Simulation summary

Interstitial C (charge -1; spin moment 1 μB; 1.2 Å into the amorphous SiO2 from the interface; nearest its centre are C at 0.0 Å, O at 1.3 Å and O at 1.3 Å) in a stack of SiO2 film on (1-100)-oriented 4H-SiC was studied in PBEsol on HSE06 geometries (remark: atoms' shifts narrowly missed their lab check; one small model of the interface), where its initial-state C 1s BE with the defect minus that without it, for one atom 3.4 Å from the defect center equals -3.26 eV, its initial-state Si 2p BE with the defect minus that without it, for one atom 3.5 Å from the defect center equals -0.26 eV, its initial-state O 1s BE with the defect minus that without it, for one atom 3.6 Å from the defect center equals -0.26 eV and its initial-state Si 2p BE with the defect minus that without it, for one atom 3.6 Å from the defect center equals -0.33 eV.